First-principles data

With HSE06 ΔSCF on r2SCAN+rVV10 geometries, we obtain for a surface Mg atom (bonded to 5 O, and to C of the adsorbate; level with the adsorbate-free surface's top heavy atom) beside intact adsorbed hexafluoroacetylacetone (enol) on bare (100) face of MgO (at a coverage of 0.71/nm²) (remark: its lab check passed, but had no case like this; its calibration, in a metal, may not carry over; at best metastable, as a reacted form is lower; a bond of the surface opens) a core-level Mg 2p3/2 binding energy (from the vacuum level of the adsorbate-free surface, calibrated to one measured line) of 53.71 eV.